DFT results

## ZrTi$_3$N$_4$O$_2$ (Cm)
HSE06 results
mass density: 4.674 g/cm^3
average nearest-neighbour interatomic distance: 1.957 Å
a: 9.583 Å
b-axis length: 4.063 Å
unit-cell edge length c: 6.436 Å
lattice angle β of the conventional cell: 113.7 °

## Sc$_2$RuCo (P4/mmm)
PBEsol results
Debye characteristic temperature from elastic data: 415.7 K

## Hf3NbPd8 (Immm)
PET-MAD-S 1.6 (machine-learned potential) results
atomic volume: 16.5 Å^3/atom

## Ruddlesden-Popper Ba2SnO4 (I4/mmm)
GW (G₀W₀@HSE06) results
calculated band gap E$_g$: 5.10 eV

## Zr4MoPd (P4/mmm)
HSE06 results
calculated band gap E$_g$: 0.00 eV

## Pd$_2$In$_3$ (P$\bar{3}$m1), +1.2% axial strain in the [0001] direction
PBEsol results
atomic volume: 19.7 Å^3/atom

## Sn3SSe3Te2 (P3m1)
rev-vdW-DF2 results
atomic volume: 28.2 Å^3/atom

## Ba$_2$GaAl$_7$ (P$\bar{4}$m2)
SevenNet-0 (machine-learned potential) results
G$_{VRH}$: 12.97 GPa
isotropic Young's modulus in the Voigt–Reuss–Hill (VRH) scheme: 35.40 GPa
C$_{11}$: 62.10 GPa
C$_{12}$: 24.83 GPa
C$_{13}$: 38.53 GPa
C$_{33}$: 70.55 GPa

## Cs2HgSe (Fm-3m)
vdW-DF2 results
G$_{VRH}$: 6.92 GPa
isotropic Young's modulus in the Voigt–Reuss–Hill (VRH) scheme: 18.45 GPa
C$_{11}$: 23.23 GPa
C$_{12}$: 15.82 GPa
C$_{44}$: 10.51 GPa

## Na$_2$HgSe$_2$ (I4/mmm), +1.6% biaxial strain parallel to (001)
HSE06 results
calculated band gap E$_g$: 2.02 eV

## Ir$_2$Pt (Immm)
r2SCAN results
N(E) within ~0.2 eV of E$_F$: 1.214 states/eV per atom
avg. Fermi velocity v$_F$: 4.589 10⁵ m/s
G$_{VRH}$: 169.2 GPa
isotropic Young's modulus in the Voigt–Reuss–Hill (VRH) scheme: 435.4 GPa
polycrystalline Poisson's ratio ν (Hill average): 0.287
polycrystalline longitudinal elastic wave velocity v$_l$: 5.080 km s⁻¹

## CoCu$_2$In$_2$ (P3m1)
PBEsol results
atomic volume: 15.9 Å^3/atom

## InAlSe2Te (Cm), +1.6% biaxial strain in the (001) plane, other dimensions held
HSE06+D3(BJ) results
strain energy per atom: 5.186 meV/atom
average in-plane stress (σ$_{xx}$ + σ$_{yy}$)/2 (tensile > 0): 2.076 GPa

## Zn$_4$SO$_3$ (P$\bar{4}$3m)
HSE06 results
calculated band gap E$_g$: 1.84 eV

## SrSb$_2$SnO$_6$ (R3), +1.5% axial strain in the [0001] direction
r2SCAN results
remark: doubtful
lowest optical-branch frequency at the BZ center (negative for an imaginary mode): 44.97 cm-1
average electronic part of the relative permittivity: 3.518
directionally averaged long-wavelength refractive index: 1.876
birefringence Δn (n$_e$ − n$_o$): -0.040

## Al$_3$BNP$_3$ (Cm)
optB88-vdW results
conduction-band effective mass: 0.21 m_0

## CsRb2Na3P2 (R-3m)
PBEsol results
G$_{VRH}$: 6.05 GPa
isotropic Young's modulus in the Voigt–Reuss–Hill (VRH) scheme: 15.77 GPa
C$_{11}$: 19.61 GPa
C$_{12}$: 7.78 GPa
C$_{13}$: 9.20 GPa

## PtNi$_2$Pb (I$\bar{4}$m2)
PBEsol results
N(E) within ~0.2 eV of E$_F$: 0.791 states/eV per atom
avg. Fermi velocity v$_F$: 3.582 10⁵ m/s
G$_{VRH}$: 39.73 GPa
isotropic Young's modulus in the Voigt–Reuss–Hill (VRH) scheme: 111.1 GPa
C$_{11}$: 213.0 GPa
C$_{12}$: 163.2 GPa

## NbMo (Imma)
PBEsol results
remark: without LO-TO splitting
ω$_{max}$(Γ): 256 cm-1

## CdBe2S2Se (Imm2)
HSE06 results
calculated minimum vertical band gap: 2.665 eV

## Rb$_2$PdS$_2$ (Immm)
r2SCAN results
atomic volume: 26.5 Å^3/atom

## Cs$_2$SrZnBr$_6$ (Fm$\bar{3}$m)
PBEsol results
remark: without LO-TO splitting
ω$_{max}$(Γ): 179 cm-1

## Pt$_3$SeS$_3$Te$_2$ (P3m1)
r2SCAN+D3(BJ) results
lowest optical-branch frequency at the BZ center (negative for an imaginary mode): 31.69 cm-1

## NaBaLaI$_6$ (P3)
MACE-MPA-0 (machine-learned potential) results
lowest optical-branch frequency at the BZ center (negative for an imaginary mode): 45.18 cm-1

## In4P2AsSb (P3m1), -2% biaxial strain in the (0001) plane
GFN1-xTB (tight binding) results
remark: without LO-TO splitting
ω$_{max}$(Γ): 344 cm-1

## IrPt$_2$Cu (Pmmm)
r2SCAN results
compression modulus: 266 GPa

## CaSn$_2$ (P$\bar{3}$m1), +4.5% axial strain in the [11$\bar{2}$0] direction
optPBE-vdW results
strain energy per atom: 5.730 meV/atom
uniaxial normal stress (compression negative): 1.165 GPa

## ilmenite-type ZnSnO$_3$, -1.5% biaxial strain parallel to (0001)
r2SCAN results
(0001) out-of-plane strain: 1.369 %

## YAgTe$_2$ (P2$_1$2$_1$2$_1$)
HSE06 results
E$_{form}$: -1.13 eV atom⁻¹

## CsK$_2$Br$_3$ (Immm), pressure: 2 GPa
r2SCAN results
lowest optical-branch frequency at the BZ center (negative for an imaginary mode): 37.66 cm-1
average electronic part of the relative permittivity: 2.592
directionally averaged long-wavelength refractive index: 1.610

## RuOF (P3m1)
r2SCAN-L results
remark: doubtful: it includes the strain energy of another functional's geometry
E$_{form}$: -1.18 eV atom⁻¹

## CaSnSe2 (R-3m)
PET-OMat-S (machine-learned potential) results
C$_{44}$: 38.13 GPa
polycrystalline Poisson's ratio ν (Hill average): 0.255
polycrystalline longitudinal elastic wave velocity v$_l$: 4.212 km s⁻¹
shear sound speed (polycrystalline): 2.416 km s⁻¹
Debye characteristic temperature from elastic data: 264.2 K